Simulation summary

Calculations on BaCu4O6Pb (space group C2/m, #12) with DFT-PBEsol yield a G_VRH of 40.77 GPa, an aggregate Young's modulus Y (VRH) of 107.9 GPa, a highest phonon frequency at q = 0 for the cell used in the calculation of 597.8 cm^-1, a Poisson's ratio (Hill) of 0.323, a longitudinal wave velocity of the polycrystalline aggregate of 4.776 km/s and a shear sound speed (polycrystalline) of 2.442 km/s.